At the PET-MAD-S 1.6 (machine-learned potential) level, BaGeAs2O8 (C2/m) ((001) biaxial strain, ε∥ = -3%, ε⊥ = 0) shows a strain energy of 18.55 meV/atom and a direction-averaged in-plane stress σip (positive for tension) of -7.497 GPa.
At the vdW-DF-cx level, CoB (Cmcm) shows a density of electronic states g(E) within roughly 0.2 eV on either side of the Fermi level of 0.363 states/eV per atom and a Fermi velocity averaged over the Fermi surface of 3.157 10⁵ m/s.